We ran ωB97M-V without VV10//ωB97X-D3(BJ) on gaseous RuF2(NH2) (name: amidodifluororuthenium) (remark: not checked against measurements; a ground state's spin is unsure) and found that its mean static electronic polarizability is 6.70 Å³.
We ran LAK + defect scattering theory on off-center substitutional Hf at the Cu site in copper dialuminide (CuAl$_{2}$) (I4/mcm) (remark: not checked against measurements; a host atom left its site as it relaxed; may depend on the cell's size) and found that its residual resistivity in the dilute limit (averaged over directions) is 15.2 μΩ cm per at.%.
When the sixth transition state in the aqueous cleavage of the Si-N bond of Si(NH2)3-N(CH3)SiH3 (a cluster model of SiCN) by water (helped by H3PO4) (3 further explicit waters, etchant at 1 mol/L, associative path; at this point: Si-O breaks) is calculated with B3LYP-D4/C-PCM, the Si-N distance (bond to the leaving group) is 1.720 Å and the magnitude of the imaginary frequency is 74 cm-1.
When a 180° domain wall on the (110) plane of Pca2_1 Hf$_{0.5}$Zr$_{0.5}$O$_{2}$ (with the tetragonal pattern kept and the polar layers in register, cations ordered in planes that alternate along b) is calculated with LDA on r2SCAN+rVV10 geometries (remark: not checked against measurements), the wall energy is 335.2 mJ/m² and the barrier for the whole wall to move one step (with oxygen staying in its cation tetrahedron) is 70.4 mJ/m².
When pseudomorphic Os on clean W-terminated WC(0001) is calculated with RPBE (remark: the same calculation in r2SCAN+rVV10 missed its lab check on wetting), the energy per atom to add monolayer 1 from the unstrained bulk metal (negative if it wets) is -0.17 eV, the energy per atom to add monolayer 2 from the unstrained bulk metal is 0.46 eV, the energy per atom to add monolayer 3 from the unstrained bulk metal is 0.07 eV, the change in surface energy from the first monolayer, against the bulk metal is -0.38 J/m² and the binding energy per atom of the first monolayer against free atoms (positive if bound) is 7.77 eV.
We ran HSE06 on r2SCAN geometries on InP (F-43m) at a substitutional Cd doping level of 7.3×10²⁰ cm⁻³ (In-site dopant fraction x = 3.7%) (periodic dopant array, charge state q = 0, cell fixed to the undoped r2SCAN+rVV10 lattice, no SOC) (remark: this method missed its lab check) and found that its rise of the absorption edge (undoped host with as many holes in rigid bands) is 0.382 eV, its optical effective mass (undoped host with as many holes in rigid bands) is 0.500 m_e and its unscreened plasma energy (undoped host with as many holes in rigid bands) is 1.42 eV.
We ran B2GP-PLYP-D3(BJ)//ωB97X-D3(BJ) on the gas-phase ion-pair formation e⁻ + ZrCl2(NEtMe) → ZrCl(NEtMe)⁺ (rearranged) + Cl⁻ + e⁻ (remark: not checked against measurements) and found that its thermochemical threshold energy at 0 K is 7.71 eV.
When Ru(C2H5)Cl3 adsorbed on Al-terminated RuAl(100) is calculated with optB88-vdW//rev-vdW-DF2 (remark: the same calculation in rev-vdW-DF2 missed its lab check), the formation energy (against Ru(s), CH4(g), HCl(g) and H2(g)) is -3.18 eV.
When a surface Ti atom (bonded to 9 Si, and to N of the adsorbate; 2.1 Å below the adsorbate-free surface's top heavy atom) beside reacted NF3 (split into N (on Si and Ti), F (on Si) and 2 × F (on Ti)) on clean (001) face of TiSi$_{2}$ in the C54 structure (coverage 0.64 × 10¹⁴ cm⁻²) is calculated with r2SCAN+rVV10 (remark: the thin slab distorts; the surface is metastable, as it has a lower form; other products may be lower), the shortest bond length Ti-Si is 2.60 Å, the longest bond length Ti-Si is 2.77 Å and the bond length Ti-N (to the adsorbate) is 2.26 Å.
We ran B2GP-PLYP-D3(BJ)//ωB97X-D3(BJ) on the MoF$_{4}$(NCO) + F⁻ channel of DEA to gaseous MoF$_{5}$(NCO) (remark: not checked against measurements) and found that its thermochemical threshold energy at 0 K is 0.33 eV.
We ran HSE06 hybrid DFT on oxygen-vacancy–chlorine complex near the interface of an amorphous HfO$_{2}$ film on amorphous In$_{2}$O$_{3}$ (in the amorphous HfO$_{2}$, 2.0 Å away from interface 1) (remark: one site in one model) and found that its net spin moment (charge state +3) is 0.00 μB, its length of the Cl atom's shortest bond, to Hf (charge state +3) is 2.525 Å and its intrinsic atomic orbital (IAO) charge of the Cl atom (charge state +3) is -0.18 e.
We ran r2SCAN ΔSCF on interstitial H in cubic Sc2O3 (Ia-3) (charge +1, atom: Sc with 6 O at 2.01 to 2.43 Å, 3.4 Å from the defect) (remark: such values missed their lab check, which had only other elements) and found that its core-level Sc 2p binding-energy shift (relative to the same site in the perfect crystal) is 0.45 eV, its core-level Sc 2p binding-energy shift (relative to the mean over Sc's sites in the perfect crystal) is 0.43 eV, its initial-state part of the Sc 2p shift (relative to the same site in the perfect crystal) is 0.45 eV and its final-state (screening) part of the Sc 2p shift (relative to the same site in the perfect crystal) is 0.00 eV.
We ran rev-vdW-DF2 on r2SCAN+rVV10 geometries on one Ar atom in amorphous Si2N2O (remark: not checked against measurements; a learned potential made the glass) and found that its barrier to permeation (highest point of the easiest path through the glass, relative to the free gas, median over 5 cells) is 4.67 eV.
When gaseous VBr4 (name: vanadium tetrabromide) is calculated with r2SCAN-D4//ωB97X-D3(BJ) (remark: not checked against measurements), the vertical electron affinity is 3.20 eV, the adiabatic electron affinity is 3.64 eV and the anion vertical detachment energy is 3.84 eV.
We ran CCSD(T)//ωB97X-D3(BJ) on the gas-phase dissociative electron attachment e⁻ + Si(SiMe3)F2 → SiF2⁻ + SiMe3 (remark: not checked against measurements) and found that its thermochemical threshold energy at 0 K is 1.10 eV.
When a substitutional fluorine impurity at the oxygen site paired with a substitutional carbon impurity at the silicon site (F$_\text{O}$–C$_\text{Si}$) in alpha-quartz silicon(IV) oxide (P3$_{2}$21) (net charge -1 e) is calculated with r2SCAN meta-GGA, the Bader charge of Si (one atom 1.3 Å from the defect's centre) is 3.15 e, the Bader charge of O (one atom 1.8 Å from the defect's centre) is -1.42 e, the Bader charge of O (one atom 2.0 Å from the defect's centre) is -1.40 e, the Bader charge of O (one atom 2.4 Å from the defect's centre) is -1.62 e, the Bader charge of O (one atom 2.5 Å from the defect's centre) is -1.42 e and the Bader charge of O (one atom 2.6 Å from the defect's centre) is -1.61 e.
We ran optB88-vdW//rev-vdW-DF2 on the reaction 11 Al(C2H5)3(g) + [RuCl4]2(g) → Ru2Al3(s) + 8 Al(C2H5)2Cl(g) + 17/2 C2H4(g) + 17/2 C2H6(g) (remark: this method missed its lab check, putting depositions too far uphill) and found that its electronic reaction energy is -14.05 eV, its reaction free energy with each gas at 1 bar (200 °C) is -22.32 eV, its reaction free energy with each gas at 1 bar (300 °C) is -23.97 eV and its reaction free energy with each gas at 1 bar (400 °C) is -25.55 eV.
We ran HSE06 + a hydrogenic model with r2SCAN's band mass on sodium in an interstitial position (Na$_\text{i}$) in zinc-blende cadmium monosulfide (F-43m) (remark: a lower state may be missing; this method missed its lab check) and found that its transition level above valence band (+1/0) is 2.08 eV and its transition level below conduction band (+1/0) is 0.03 eV. Measurements on CdS (P63mc) find a defect level below the conduction band of 31.5 meV (for Na, donor, interstitial) and a defect level below the conduction band of 31.5 meV (for Na, interstitial donor).
When cleavage of the Sn(NH$_{2}$)–H bond in gas-phase SnH(NH$_{2}$) is calculated with CCSD(T)//ωB97X-D3(BJ) (remark: not checked against measurements), the bond dissociation energy at 0 K is 2.70 eV.
When the reaction B(C2H5)3(g) → B(C2H5)2* + C2H5* (dissociative adsorption; B(C2H5)2 goes to the N atom and C2H5 to the In atom) at two bonded surface atoms (bare In and bare N) on clean InN(10-10) (1.61 nm² cell) is calculated with rev-vdW-DF2//r2SCAN+rVV10 (remark: r2SCAN+rVV10 missed its lab check on barriers), the activation barrier (from the adsorbed state) is 0.38 eV, the transition-state energy (relative to the separated reactants) is -1.20 eV and the reverse barrier is 1.39 eV.
We ran PBEsol ΔSCF on r2SCAN+rVV10 geometries on a surface Ti atom (bonded to 5 N, and to C of the adsorbate; 0.2 Å above the adsorbate-free surface's top heavy atom) beside intact adsorbed tricarbonyl(1,3-cyclohexadiene)ruthenium on TiN(100) (clean surface) (coverage 0.86 × 10¹⁴ cm⁻²) (remark: its lab check passed, but had no case like this; its calibration, in a metal, may not carry over) and found that its core-level Ti 2p3/2 binding energy (from the Fermi level, calibrated to one measured line) is 454.75 eV.
When hcp Ru (11-23)[1-100] symmetric tilt grain boundary containing B (A = 0.83 nm² per solute) is calculated with DFT (PBEsol) (remark: the same calculation in r2SCAN missed its lab check), the segregation energy from an interstitial site in bulk Ru (negative if bound) (most stable site) is -2.26 eV.
When an In atom (neighbours O at 2.03, 2.19, 2.24, 2.26, 2.29 and 2.30 Å; nearest metal Zn at 3.21 Å; 2.68 Å from the defect) at interstitial H (charge +1; as a hydroxyl; nearest metals Ga at 2.5 Å, Ga at 2.6 Å, In at 2.6 Å, In at 2.7 Å and In at 2.7 Å) in amorphous InGaZnO$_{4}$ quenched at 3 K/ps is calculated with LAK ΔSCF on r2SCAN geometries (remark: not checked against measurements; a learned potential made the glass; without the cell's charged background, about 0.2 eV higher per unit of positive charge), the core-level In 3d binding-energy shift (relative to its element's mean in the defect-free film) is 0.28 eV.
We ran RPBE//r2SCAN+rVV10 on the reaction H* + H* → H2(g) (recombinative desorption) at neighbouring atoms of two dimers in one row (Si-H and Si-H) on otherwise clean Si(001)-2×1 with one Sn atom in the nearest like top site not bonded to the site (2.36 nm² surface cell) (remark: not checked against measurements; a bare dimer is flat rather than buckled in some state) and found that its reaction energy (to the separated products) is 1.31 eV and its reaction energy (to the adsorbed products, before desorption) is 1.91 eV.